Calculated properties

According to HSE06-D3(BJ)//r2SCAN+rVV10, the reaction C2H5* → H* + C2H4(g) (β-hydride elimination; the group's β H atom goes to a surface Ga atom that is two bonds from its site) at two neighbouring top atoms (Ga-C2H5 and Ga-H) on H/GaN(0001), with the reaction site excluded from the H coverage (three-quarters of the surface atoms H-terminated, A = 1.05 nm² per cell) (remark: not checked against measurements) has an activation barrier of 1.15 eV, a reverse barrier (from the adsorbed products) of 0.18 eV and an overall barrier (largest rise from any state to a later one, desorption included) of 1.86 eV.
At the ωB97M-V//ωB97X-D3(BJ) level, the ionizing collision of an electron with a free BeF2 molecule producing BeF + F⁺ + 2e (remark: not checked against measurements) shows a thermochemical threshold energy at 0 K of 24.63 eV.
According to rev-vdW-DF2, an α-In2Se3 homobilayer (both tetrahedrally coordinated sides at the outer surfaces) switching from AbBcA BaCcB to AbBcA CbAaC by interlayer sliding (anion positions in capital letters, lowest atomic plane first) (remark: the same calculation in r2SCAN+rVV10 missed its lab check; a layer's own planes slip at some shifts, so it may keep its form only by symmetry; sensitive to the choice of valence shells) has a width of a shear domain wall (Frenkel-Kontorova model) of 3.22 nm.
At the r2SCAN+rVV10 level, one Pd atom on substrate-free monolayer 1H-MoSe2 with an isolated O_Se point defect in the top Se sublayer (as adsorbed, bottom-side approach) (remark: this method missed its lab check) shows a height above the sheet's mid-plane of -2.94 Å.